First-principles data

ZrRh (Pnma), using the ZrAl cell parameters; DFT (r2SCAN); λep 0.526; electronic mean free path at T = 300 K 3.988 nm